Calculated properties

Task: estimate the VASP (mBJ) result for a 20-micron zincblende SiC film with a doping level of 7 x 10^15 cm^-3 (remark: an upper limit).
Answer: log10(J_tunnel) at VBR -20 A/cm²

Task: estimate the Quantum ESPRESSO (PBE) result for a 20-micron zincblende BP film with a doping level of 5 x 10^15 cm^-3 (remark: an upper limit).
Answer: log10(J_tunnel) at VBR -20 A/cm²

Task: estimate the VASP (PBE) result for 20 µm thick 2H-C with a doping concentration of 2×10¹⁵ cm⁻³ (remark: an upper limit).
Answer: log10(J_tunnel) at VBR -20 A/cm²

Q: What does VASP (mBJ) give for 0.6-micron-thick AlAs with 1E15/cm³ doping (remark: an upper limit)?
A: The log10(J_tunnel) at VBR is -20 A/cm².

Task: estimate the VASP (mBJ) result for 1.42-micron-thick AlGaAsP with 1E15/cm³ doping (remark: an upper limit).
Answer: log10(J_tunnel) at VBR -20 A/cm²